rhombohedral Al2GeTe4 (space group R-3m, #166) by r2SCAN+rVV10 => cell volume per atom 31.1 Å3/atom
4H-SiC sample with 10^17.8 aluminum impurity atoms per cubic centimeter, grown at an anion share of 1 and a temperature of 1600 °C by HSE06 defect energies in mass action => base-10 logarithm of the hole concentration per cm³ 16.91, supersaturation (μ − μ_sat) -1.17 eV
orthorhombic LiDyO2 (space group Pnma, #62) by r²SCAN => E_f -3.20 eV/atom
tetragonal ScCuGa3 (space group I4mm, #107) by r²SCAN => calculated density 6.38 g/cm3, decomposition energy (negative if stable) 53 meV per atom, cohesive energy of the solid 3.68 eV/atom, density of states at the Fermi level 0.19 per eV per atom